When In4AuSbAs4 in Imm2 is calculated with GGA-PBEsol (remark: doubtful), the E_mix (ref. In4AuSb5 and In4AuAs5, both Imm2) is -15.70 meV atom⁻¹.